First-principles data

formula	symmetry	case	method	remark	result
the gas-phase ion-pair formation e⁻ + RuCp(SiH3)(CO) → Ru(SiH3)(CO)⁺ (rearranged) + Cp⁻ + e⁻	-	-	ωB97M-V//ωB97X-D3(BJ)	not checked against measurements	thermodynamic threshold energy at 0 K 9.55 eV
the aqueous cleavage of the Ga-N bond of Ga(OH)2(H2O)-NHGa(OH)2(H2O) (a cluster model of GaN) by H2SO4	-	3 further explicit waters, etchant at 1 mol/L, its parts already together, a path on which the metal first binds the new group	r²SCAN-D4/SMD//B3LYP-D4	this method missed its lab check; the change with temperature is unreliable; the metal has fewer neighbors than in many solids, so may react far more easily than its film; the metal may hold too few waters; ωB97M-V's barriers on metals are below measured ones; forms with a further bridge, which can be much lower, were left out	lg(k/s⁻¹) per bond from Eyring theory at 80 °C and c(preassociated etchant) = 1 mol/L 2.9; lg(k/s⁻¹) per bond from Eyring theory at 160 °C and c(preassociated etchant) = 1 mol/L 4.9
first transition state in the aqueous cleavage of the Si-F bond of Si(OSiH3)3-F (a cluster model of fluorinated SiO2) by water (helped by NH4⁺)	-	3 further explicit waters, etchant at 1 mol/L, associative path; at this point: Si-O forms	ωB97M-V/SMD//B3LYP-D4	-	Wiberg bond order between the central Si and the leaving F 0.56; IAO-derived charge of the silicon center 1.95 e; intrinsic atomic orbital (IAO) charge of the departing fluorine -0.61 e; Wiberg bond index (WBI) for the incipient Si–O bond 0.21
o-hafnia	Pca21	substitutional aluminum on the hafnium site next to substitutional nitrogen on the oxygen site, ground-state configuration in each charge state	DFT-r2SCAN	the supercell may bias an open shell's anisotropy; not checked against measurements	dΔE_f/dε for (001) in-plane biaxial strain (positive in tension), q = +3, εF = 0 at the VBM -72 meV/%; ∂E_form/∂ε for [100] uniaxial loading with free lateral relaxation, tensile strain positive, charge +3, Fermi energy at the VBM -59 meV/%